monoclinic Mn2BaN2 (C2/c, No. 15) was studied in DFT-r2SCAN, where its formation enthalpy equals -0.67 eV atom⁻¹.
monoclinic TiY4F16 (P21, No. 4) was studied in r²SCAN+rVV10, where its formation enthalpy equals -4.29 eV atom⁻¹.
W3Sn2 (P-3m1) was studied in DFT-r2SCAN, where its formation enthalpy equals 0.06 eV atom⁻¹.
Within r²SCAN+rVV10, NaMgScTe3 (R3m) is found to have a formation enthalpy of -1.25 eV atom⁻¹.